diamond-cubic Ge, iron at an interstitial site, energetically preferred configuration in each charge state by DD-r2SCAN => lowest eigenvalue of the elastic dipole tensor in charge state +1, with the Fermi level at the VBM (positive for lattice expansion) 3.9 eV, intermediate principal value of the elastic dipole tensor (positive = expansive) for charge state +1, Fermi level at the VBM 3.9 eV, largest elastic dipole eigenvalue at charge +1, Fermi energy at the valence-band maximum (positive if the lattice expands) 5.1 eV
gaseous Zr(NMe2)2(OH)2, name: bis(dimethylamido)dihydroxozirconium by binary-encounter-Bethe (BEB) theory on Hartree-Fock orbitals with an ωB97M-V threshold (remark: not checked against measurements; Hartree-Fock's electronic state may differ from DFT's) => total EI cross section (50 eV) 21.3 Å², total EI cross section (70 eV) 23.0 Å², total EI cross section (100 eV) 22.8 Å², total EI cross section (200 eV) 18.6 Å², total EI cross section (500 eV) 11.1 Å², total EI cross section (1000 eV) 6.79 Å²
OH-terminated amorphous InGaZnO4 (6.9 OH nm⁻²), N atom (in C2H7InNO; bonded to 2 C and In, and to Ga of the surface) of the adsorbed product of the step O-In(NMe2)2* + H2O → O-In(NMe2)(OH)* + HNMe2 (earlier: In(NMe2)3 monomer binds at O-H and loses NMe2 as HNMe2), at a coverage of 0.86/nm² by PBEsol ΔSCF on r2SCAN+rVV10 geometries (remark: not checked against measurements; one small patch, and a learned potential made the glass; the surface is metastable, as it has a lower form; the product may have lower forms) => core-level N 1s binding-energy shift (relative to N bonded to 2 C and In in gaseous In(NMe2)3) 0.50 eV
anatase TiO2 co-doped with 1 Ba and 2 Ta on Ti sites per 8 formula units, energetically preferred among sampled configurations, mechanically free, P2 structure, axes a ≤ b of the anatase parent cell by GGA-PBEsol (remark: the same calculation in PBEsol on the r2SCAN+rVV10 structure missed its lab check) => clamped-ion permittivity ε_∞,a 5.45, ε_∞ (E ∥ b) 5.45, ε_∞ (E ∥ c) 5.04
reaction Co(acac)* + H* → Co* + Hacac* on Co(0001), Hacac: acetylacetone (enol), acac: acetylacetonate by harmonic transition-state theory on rev-vdW-DF2 (remark: this method missed its lab check on barriers; only an estimate, as no saddle converged) => log10 of the forward rate constant in site⁻¹ s⁻¹ at 200 °C and unit coverages -2.7, log10 of the forward rate constant in site⁻¹ s⁻¹ at 300 °C and unit coverages 0.0, log10 of the forward rate constant in site⁻¹ s⁻¹ at 400 °C and unit coverages 2.0, log10 of the reverse rate coefficient in s⁻¹ per surface site at 300 °C, for unit coverages of the reacting species 8.3
OH-terminated amorphous SiO2 (4.1 OH nm⁻²), etch step (*O)3SiF + NH3(g) → (*O)2SiF(NH2) + *OH (NH3 breaking the Si-O back bond), reacting Si: initial d(Si-F) = 1.58 Å, d(Si-O) = 1.60, 1.61, 1.63 Å, 1.61 Å bond broken, 1.45 nm² supercell by RPBE//r2SCAN+rVV10 (remark: r2SCAN+rVV10 missed its lab check on barriers; a higher saddle may lie on the way; one patch of a glass that a learned potential made; one site of one small amorphous model; the reference surface relaxed to a lower form; the surface is metastable, as it has a lower form) => E(TS) − E(adsorbed reactants) 1.05 eV, E(TS) − E(separated reactants) 0.74 eV, activation energy of the reverse reaction 1.25 eV
4H-SiC, fluorine replacing carbon neighboring nitrogen replacing carbon, 4H polytype, charge -1, spin 1/2, on the hexagonal site of C and the quasi-cubic site of C, about C1 symmetry, nucleus: F with 2 Si at 1.63 to 2.01 Å, part of the defect, 2.01 Å from the atom with the most spin by HSE => Voronoi spin population of the atom 0.034 electrons, integrated p spin density inside the atomic PAW sphere 0.014 electrons
orthorhombic LuSi in Cmcm, silicon interstitial, lowest-energy non-dumbbell interstitial found, in an open site by r2SCAN + dilute-defect thermodynamics (remark: not checked against measurements) => effective formation energy at 300 °C in the stoichiometric crystal 3.51 eV, apparent activation energy of defect formation at 300 °C for a 0.2 at.% Lu excess 5.62 eV, apparent activation energy of defect formation at 300 °C for a 0.2 at.% Si excess 2.06 eV
tetragonal InMg in P4/mmm, r2SCAN-relaxed structure by LAK + Boltzmann transport with a constant mean free path (remark: not checked against measurements) => three-axis-averaged transverse orbital Δρ/ρ(0) at Bℓ = 100 T nm (ℓ the mean free path) 1.0 %, three-axis-averaged transverse orbital Δρ/ρ(0) at Bℓ = 1000 T nm (ℓ the mean free path) 23 %, three-axis-averaged longitudinal orbital magnetoresistance at Bλ = 100 T·nm 0.32 %, three-axis-averaged longitudinal orbital magnetoresistance at Bλ = 1000 T·nm 5.3 %
bare NiAl (110) substrate, C atom (bonded to 3 H and S) of intact adsorbed MeSH, at a coverage of 1.08/nm² by RPBE ΔSCF on r2SCAN+rVV10 geometries (remark: its lab check passed, but had no case like this) => C 1s BE (vs. E_F, one-point calibration to experiment) 285.23 eV
transition state in the aqueous cleavage of the Si-C bond of Si(OH)2F-CH2SiH3 (a cluster model of SiC or SiCO) by HF, 3 further explicit waters, etchant at 1 mol/L, direct path with no adduct; at this point: Si-F forms, Si-C breaks and 3 H transfers by ωB97M-V/SMD//B3LYP-D4 => Si-C Wiberg bond order (bond to the leaving group) 0.48, IAO charge on the central Si atom 1.90 e, IAO charge on the leaving C -1.09 e, Wiberg bond index of the forming Si–F bond 0.46
gaseous SiCl2(C2H4), name: dichloro(ethylene)silicon by ωB97X-D3(BJ) => centre-to-ligand Si–Cl distance 2.028 Å, centre-to-ligand Si–C distance 1.809 Å, C2H4-Si-Cl angle 125 degrees, Cl–Si–Cl valence angle 110 degrees
an adlayer of SiF on Mo(110), 1.12 nm² cell by r2SCAN+rVV10//rev-vdW-DF2 (remark: lies above a mixture of thinner and denser layers in rev-vdW-DF2) => E_f/adsorbate (mean) at 5.3 per nm², gas references HF, SiH4 and H2 -2.80 eV
hexagonal La2O3 in P-3m1, manganese replacing lanthanum, spin-polarized, total moment 1 μB at charge state +3 and 2 μB at charge state +2 by HSE (remark: the spin is unsure; may be a broken-symmetry spin state; such values missed their lab check) => effective phonon energy at charge +3, +3/+2 configuration coordinate 22 meV, Franck–Condon energy E_FC in final charge state +2, from the ground-state geometry of initial charge state +3 1.16 eV, Huang–Rhys factor in charge state +2, starting from the geometry of charge state +3 39, effective phonon energy at charge +2, +3/+2 configuration coordinate 25 meV, spectral width of the emission at T = 0 K (e⁻ capture, initial q = +3) 0.47 eV
the gas-phase reaction Si(NMe2)3 → Si(NMe2)2 + NMe2 by a collision-limit estimate on ωB97M(2)//PBE0-D3(BJ) (remark: not checked against measurements) => log10(k∞,max/s⁻¹) at 200 °C -2.4, log10(k∞,max/s⁻¹) at 300 °C 1.3, log10(k∞,max/s⁻¹) at 400 °C 3.9
adsorbed CH3NC(CH3)NCH2 on Al-terminated θ-CuAl2(001) by detailed balance with unit sticking on rev-vdW-DF2 (remark: this method missed its lab check on binding energies) => log10 of the desorption rate constant in s⁻¹ at 200 °C -17.0, log10 of the desorption rate constant in s⁻¹ at 300 °C -10.8, log10 of the desorption rate constant in s⁻¹ at 400 °C -6.4
gaseous Cr(CO)5(PH3) by PBE0-D3(BJ) => shortest Cr-C distance, centre to ligand 1.856 Å, longest Cr–C distance from central atom to ligand 1.881 Å, Cr-P bond distance, center to ligand 2.313 Å, intrinsic atomic orbital charge on the central Cr 0.25 e, q(Cr) of the central atom from Bader analysis 1.08 e
bond cleavage in Mo(NH2)I* yielding Mo(NH)I* and H* on the Mo/N-terminated (001) facet of β-phase Mo2N by rev-vdW-DF2 (remark: the program warned about an electronic state) => N-H bond length in the transition state (breaking bond) 1.44 Å, ν‡ (magnitude of the imaginary frequency, fixed slab) 1341 cm⁻¹, transition-state net Bader charge of the adsorbate -0.61 e, change in forward activation energy on including zero-point energy -0.21 eV
HBr on chlorinated rutile TiO2(110) (2.6 terminal Cl and 2.6 bridging Cl per nm²), coverage 0.87 per nm², reacted: split into Br (on Ti) and H (on O), 1 Br-H bond opened by RPBE-D3//r2SCAN+rVV10 (remark: not checked against measurements; depends on the slab's thickness; other products may be lower) => ΔE_ads, reactive, from the gas phase (exothermic < 0) -0.89 eV
amorphous In-Ga-Zn oxide (In:Ga:Zn = 3:1:2), O atom (bonded to 3 In and 1 Zn at 1.94 to 2.25 Å), defect-free, quenched sample 4 by LAK on r2SCAN geometries (remark: such values missed their lab check; a learned potential made the glass) => ¹⁷O quadrupolar coupling constant C_Q 1.28 MHz
gas-phase reaction MoO2Br2 + Si(OOH)(OSiH3)3 → MoO2(OOSi(OSiH3)3)Br + HBr, second reactant: a molecular model of a hydroperoxide; surface modeled: silica by ωB97X-D3(BJ) (remark: the new group bends back onto the metal, which a surface may not allow) => ΔS_rxn at 298 K and 1 bar -66.6 J/(mol K), ΣZPE(products) − ΣZPE(reactants) -10.9 kJ/mol
amorphous In-Ga-Zn oxide (In:Ga:Zn = 10:1:1), Ga atom (bonded to 4 O; 2.74 Å from the defect) at interstitial H (charge +1; as a hydroxyl; nearest metals In at 2.5 Å, In at 2.7 Å, Ga at 2.7 Å, In at 2.8 Å and In at 2.9 Å) by HSE06 on r2SCAN geometries (remark: such values missed their lab check; a learned potential made the glass; includes a lasting rearrangement of the glass) => C_Q (e²qQ/h) of ⁷¹Ga -15.9 MHz
SiH2(OH)-Ge(SiH3)3 (solvent: water), initial state, bond at the dash not yet attacked by ωB97M-V/SMD//B3LYP-D4 => Si-Ge Wiberg bond order (bond to the leaving group) 0.93, IAO charge on the central Si atom 0.94 e, IAO charge on the leaving Ge -0.36 e, E_HOMO -9.314 eV, LUMO energy (may be a diffuse state) 0.685 eV
single gas-phase pair of neutral Ca and Se atoms, lowest-energy electronic solution found by scalar-relativistic r2SCAN => ε_HOMO(R = 0.6 Å) -3.75 eV, ε_HOMO(R = 0.7 Å) -4.23 eV, ε_HOMO(R = 0.8 Å) -4.20 eV, ε_HOMO(R = 0.9 Å) -2.80 eV, ε_HOMO(R = 1 Å) -1.88 eV, ε_HOMO(R = 1.1 Å) -3.03 eV